DFT results

| crystal | symmetry | system | theory | average transverse strain [%] |
|---|---|---|---|---|
| strontium iron iridium germanide (Sr2FeIr4Ge3) | P-4m2 | -0.75% uniaxial strain parallel to [110] | DFT-PBEsol | 0.240 |